Computed values

Within r²SCAN-D4//ωB97X-D3(BJ), the gas-phase ligand exchange Ta((CH3)3CN)(N(CH3)2)3 + BCl3 → Ta((CH3)3CN)(N(CH3)2)2Cl + BCl2N(CH3)2 (remark: not checked against measurements) is found to have an enthalpy of reaction at 298 K of -159.5 kJ mol⁻¹.
Within PBE0-D3(BJ)//ωB97X-D3(BJ), the gas-phase reaction Mo(MeCp)(CO)(NO) + Si(NH2)(OSiH3)3 → MoH(NHSi(OSiH3)3)(MeCp)(CO)(NO) (second reactant: a molecular model of an amino group on oxide; surface modeled: silicon oxynitride) (remark: not checked against measurements; the path may end in a higher isomer of the product) is found to have an enthalpy of reaction at 298 K of -89.5 kJ mol⁻¹.
Within ωB97M-V//ωB97X-D3(BJ), gas-phase abstraction from WO2Cl2 by SiCl3 to form WO2Cl and SiCl4 (remark: this method missed its lab check on transition metals' reaction enthalpies; strong spin-orbit coupling is left out) is found to have an enthalpy of reaction at 298 K of -27.1 kJ mol⁻¹, a reaction free energy ΔG at 100 °C and 1 bar of -25.5 kJ mol⁻¹, a reaction free energy ΔG at 200 °C and 1 bar of -24.9 kJ mol⁻¹, a reaction free energy ΔG at 300 °C and 1 bar of -24.2 kJ mol⁻¹ and a reaction free energy ΔG at 400 °C and 1 bar of -23.5 kJ mol⁻¹.
OsO4 + N2H4 → OsO3(NH2NH)(OH) (addition, gas phase) was studied in ωB97M-V//ωB97X-D3(BJ) (remark: not checked against measurements; a species has a lower, rearranged form), where its enthalpy of reaction at 298 K equals 53.4 kJ mol⁻¹, its reaction free energy ΔG at 100 °C and 1 bar equals 107.3 kJ mol⁻¹, its reaction free energy ΔG at 200 °C and 1 bar equals 121.9 kJ mol⁻¹, its reaction free energy ΔG at 300 °C and 1 bar equals 136.3 kJ mol⁻¹ and its reaction free energy ΔG at 400 °C and 1 bar equals 150.4 kJ mol⁻¹.
the gas-phase silylation Rh(EtCp)(cod) + SiH4 → Rh(SiH3)(cod) + EtCpH (EtCpH: 1-ethylcyclopentadiene, cod: 1,5-cyclooctadiene) was studied in PW6B95-D3(BJ)//ωB97X-D3(BJ) (remark: not checked against measurements), where its enthalpy of reaction at 298 K equals 172.2 kJ mol⁻¹.
the reaction of BCl2OH with H2O to form BCl(OH)2 and HCl in the gas phase was studied in r²SCAN-D4//ωB97X-D3(BJ), where its enthalpy of reaction at 298 K equals -50.7 kJ mol⁻¹.
Within PW6B95-D3(BJ)//ωB97X-D3(BJ), the homogeneous gas reaction in which Sn(CH3)4 and Si2H6 swap ligands to yield SnH(CH3)3 and CH3SiH2SiH3 (remark: not checked against measurements) is found to have an enthalpy of reaction at 298 K of -14.8 kJ mol⁻¹.
gas-phase NH3 addition to W((CH3)3CN)2(N(CH3)2)2 forming W((CH3)3CNH)((CH3)3CN)(N(CH3)2)2(NH2) was studied in PBE0-D3(BJ)//ωB97X-D3(BJ) (remark: not checked against measurements), where its enthalpy of reaction at 298 K equals 2.2 kJ mol⁻¹.